Simulation summary

According to r²SCAN, CoRh4Zn2Ge in P4/mmm has a saturation magnetisation μ_0M_s of 0.37 T and a DOS spin polarization at E_F of -26 %.
According to r²SCAN+rVV10, Cs2CuBr3Cl in Immm has a saturation magnetisation μ_0M_s of 0.051 T and a DOS spin polarization at E_F of -79 %.